Computed values

Within r²SCAN, AgNSm3 (Pm-3m) (remark: 4f moments left out) is found to have a magnetic moment of 0.00 μB per atom. Within r²SCAN, HfO4Zn2 (C2/m) is found to have a calculated minimum vertical gap between the valence and conduction bands of 3.32 eV. Within r²SCAN, Fe13Ge2 (P-1) is found to have a particle elongation (Gibbs–Wulff construction) of 1.03, an equilibrium morphology flatness of 1.06, a percentage area of the main crystallographic form in the equilibrium habit of 14 %, an average surface energy of the equilibrium crystal shape of 2.18 J/m^2, a formation energy of a 5 nm nanoparticle of 0.159 eV/atom and a Wulff crystal sphericity of 0.96. Ca2GaN4P (Pmn21) was studied in r²SCAN, where its mean atomic volume equals 13.1 Å3/atom. double perovskite Ba2O6OsZn was studied in r²SCAN, where its maximum atomic magnetic moment μ_max equals 0.89 μB, its saturation magnetisation μ_0M_s equals 0.18 T, its spin polarization ratio at the Fermi energy (absolute value) equals 100 % and its energy change from FM to the most stable non-FM ordering equals 23 meV per magnetic atom. Within r²SCAN, Ge3Sc2Y3 (11-22) (P63/mcm) is found to have a vacuum work function of 3.46 eV. Within r²SCAN, Ba2LaRuO6 (C2/m) is found to have a density of 6.47 g/cm3, a formation energy with respect to competing phases of -30 meV atom⁻¹ and an atomization energy per atom of 5.79 eV/atom. Gd11YAl20O48 (F222) was studied in HSE, where its calculated band gap equals 5.98 eV. Within r²SCAN, NbS4Se2Ta2 (Cm) is found to have an incompressibility of 36 GPa. Ca2CuP3Zn2 (P63/mmc) was studied in HSE, where its calculated minimum vertical gap between the valence and conduction bands equals 1.27 eV. H8K2N4Zn (P21/c) was studied in r²SCAN, where its magnetic moment equals 0.00 μB per atom. Li on Mg's site in MgC20N2F28 (P-1) was studied in the study of a defect (r2SCAN+rVV10, against HSE06's band edges), where its defect formation energy (DFE) with EF at the center of the band gap, under defect-favoring growth conditions equals -1.86 eV. Within r²SCAN, NiO2Pd (01-12) (R-3m) is found to have a surface energy of 0.94 J/m^2. BaMn2NdO5 (P4/mmm) was studied in r²SCAN, where its enthalpy of formation equals -2.78 eV/atom. Within r²SCAN, BaIrK (P-3m1) is found to have a magnetic moment of 0.00 μB per atom. CaP4Si2Zn (I-4) was studied in r²SCAN, where its enthalpy of formation equals -0.46 eV/atom. Within r2SCAN+rVV10, CuInMgTe3 (111) (C2221) (remark: may be polar) is found to have a surface energy of 0.56 J/m^2. beta-GeO8P2Sr was studied in r2SCAN+rVV10, where its incompressibility equals 91 GPa. Within r²SCAN, C5ScTa5 (Cm) is found to have a magnetic moment of 0.00 μB per atom. BaMo3Te3 (P63/m) was studied in r2SCAN+rVV10, where its mean atomic volume equals 25.9 Å3/atom. BeCd8Mg7Se8Te8 (P1) was studied in HSEsol, where its calculated band gap equals 1.71 eV. Within r²SCAN, AgNaPd2 (I4/mmm) is found to have an incompressibility of 95 GPa. LiBC (P-6m2) (no spin) was studied in r²SCAN, where its enthalpy of formation equals -0.43 eV/atom. LaRh3Zn2 (11-21) (P6/mmm) was studied in r²SCAN, where its r²SCAN ΔE_ads(H) equals -0.80 eV, its r²SCAN ΔE_ads(S) equals -2.792 eV and its hydrogen adsorption energy minus sulfur adsorption energy with the r2SCAN meta-GGA functional equals 1.99 eV. Within r²SCAN, Nd3Ni2Sn7 (131) (Cmmm) (nonmagnetic calculation) is found to have a vacuum work function of 3.90 eV. BaIn2Sb4 (P21/c) was studied in HSE, where its calculated band gap equals 0.85 eV. As measured, BaIn2Sb4 (Pnma) has a band gap of 0.1 eV (approximate). inverse spinel Fe2NiO4 (001) (Imma) was studied in r²SCAN (remark: may be polar), where its surface energy equals 1.52 J/m^2. Ho6O12W (R-3) was studied in r²SCAN, where its enthalpy of formation equals -3.69 eV/atom. Within r²SCAN, CdFeO3 (001) (Pnma) is found to have a surface energy of 0.88 J/m^2. Within r2SCAN, against HSE06's band edges, Sr incorporated on the Ba sublattice (Sr_Ba) in BaO11Ti5 (P21/c) is found to have a donor level below the CBM of 3.21 eV and a deepest defect energy level (above the VBM or below the CBM, whichever is closer) of 1.07 eV. CaFe2O4 (Cmcm) was studied in r2SCAN+U+rVV10, where its magnetic moment equals 0.00 μB per atom. The (0001) surface of Bi4As2Se3 (P-3m1) was studied in HSE06, as a correction to r2SCAN+rVV10, where its HSE06 ionization potential equals 5.66 eV and its HSE06 electron affinity equals 5.04 eV.